Calculated properties

* RbInZr<sub>2</sub>O<sub>6</sub> in I-42m, no. 121, at 4 gigapascals: MACE-MPA-0+D3(BJ) (machine-learned potential) (remark: without LO-TO splitting) highest zone-center phonon 768 cm⁻¹